Calculated properties

| Crystal | System | Method | Remark | Initial-state O 1s core-level shift (CLS) from the mean O binding energy in the defect-free film [eV] | Defect-induced initial-state shift in the O 1s binding energy of the same atom [eV] |
|---|---|---|---|---|---|
| InGaZnO4 (amorphous, quench rate = 3 K/ps) | O atom (bonded to 1 In and 2 Ga; to 1 In, 2 Ga and 1 Zn without the defect; 2.63 Å from the defect) at interstitial H (charge -1; as H on metal; nearest metals Zn at 1.6 Å, In at 1.8 Å, In at 3.4 Å, In at 3.4 Å and Zn at 3.4 Å) | r²SCAN | not checked against measurements; a learned potential made the glass; usually not the lowest form at this charge; includes a lasting rearrangement of the glass; without the cell's charged background, about 0.2 eV higher per unit of positive charge; with the core hole its sign may differ | 0.00 | -0.35 |